| crystal | space group | case | theory | remark | result |
|---|---|---|---|---|---|
| Zr2TaC2N | I4/mmm, no. 139 | substitutional titanium impurity at the zirconium site, 1 in 10 | PBEsol | - | density of states within about 0.4 eV of the Fermi level 0.292 states/eV per atom |
| hexagonal tantalum diboride | - | under +0.75% of biaxial strain in the (0001) plane | PBE | - | density of states within about 0.4 eV of the Fermi level 0.321 states/eV per atom |
| ZrReSi | P31m, no. 157 | substitutional titanium impurity at the zirconium site, 1 in 9 | PBE | - | density of states within about 0.4 eV of the Fermi level 0.275 states/eV per atom |
| ZrTa2C3 | C2/m, no. 12 | substitutional tungsten impurity at the tantalum site (site 2 of 2), 12.5% W | PBEsol | - | density of states within about 0.4 eV of the Fermi level 0.317 states/eV per atom |
| Nb4Se5S3 | - | freestanding sheet | GFN1-xTB (tight binding) | - | density of states within about 0.4 eV of the Fermi level 1.015 states/eV per atom |
| MoReS2Te2 | Imm2, no. 44 | - | revTPSS | - | density of states within about 0.4 eV of the Fermi level 0.421 states/eV per atom |
| RhCu2Al2 | R3m, no. 160 | substitutional silicon impurity at the aluminum site (next to 6 Al, 3 Cu and 3 Rh), 25% Si | LDA | - | density of states within about 0.4 eV of the Fermi level 0.456 states/eV per atom |
| Ba2LiOsO6 | Fm-3m | Bi substituting for Os, 1 in 4 | revPBE | doubtful | density of states within about 0.4 eV of the Fermi level 0.164 states/eV per atom |
| TiMoN2 | P-6, no. 174 | - | AM05 | doubtful | density of states within about 0.4 eV of the Fermi level 0.229 states/eV per atom |
| Hf3TiN4 | Pm-3m, no. 221 | neutral hydrogen in an interstitial position, 32-atom cell | r2SCAN+rVV10 | - | density of states within about 0.4 eV of the Fermi level 0.343 states/eV per atom |
| Au5Sn | R32, no. 155 | - | PW91 | - | density of states within about 0.4 eV of the Fermi level 0.291 states/eV per atom |
| B2 TiFe | - | - | PBE | - | density of states within about 0.4 eV of the Fermi level 0.379 states/eV per atom |
| Co8Si3Ge | Pm, no. 6 | - | PBE | - | density of states within about 0.4 eV of the Fermi level 0.984 states/eV per atom; spin polarisation near the Fermi level -13.15 %; largest spin moment on one atom 0.554 μB |
| ZrTiSi4 | Amm2, no. 38 | substitutional nickel impurity at the silicon site (site 4 of 4), 1 in 20 | LDA | - | density of states within about 0.4 eV of the Fermi level 0.297 states/eV per atom |
| PtPd4 | R-3m, no. 166 | neutral platinum-on-palladium antisite (next to 9 Pd and 3 Pt), 35-atom cell | PBEsol | doubtful | density of states within about 0.4 eV of the Fermi level 1.579 states/eV per atom |
| Ti2HfCN2 | I4mm, no. 107 | - | PBEsol | - | density of states within about 0.4 eV of the Fermi level 0.308 states/eV per atom |
| Zr2N | P4_2/mnm, no. 136 | - | TPSS | - | density of states within about 0.4 eV of the Fermi level 0.500 states/eV per atom |
| SnSi5Ge3C3 | Pm, no. 6 | - | PBE | - | density of states within about 0.4 eV of the Fermi level 0.097 states/eV per atom |
| TaWS2Se2 | P-6m2 | Br substituting for S, 1 in 8 | LDA | - | density of states within about 0.4 eV of the Fermi level 0.429 states/eV per atom |
| BaPtSi3 | I4mm | La substituting for Ba, 1 in 5 | PBEsol | - | density of states within about 0.4 eV of the Fermi level 0.315 states/eV per atom |
| ThAu | Cmcm | under +1.5% of biaxial strain in the (001) plane | r2SCAN | - | density of states within about 0.4 eV of the Fermi level 0.946 states/eV per atom |
| Al2PAs | R-3m, no. 166 | neutral aluminum-on-phosphorus antisite, 52-atom cell | PBE+D3(BJ) | - | density of states within about 0.4 eV of the Fermi level 0.295 states/eV per atom |
| TaMo2CrN4 | P-6m2, no. 187 | - | LDA | - | density of states within about 0.4 eV of the Fermi level 0.470 states/eV per atom |
| SnSi4C3Ge2 | Cm | neutral C-on-Ge antisite (3-fold site), 30-atom cell | r2SCAN+D3(BJ) | - | density of states within about 0.4 eV of the Fermi level 0.108 states/eV per atom |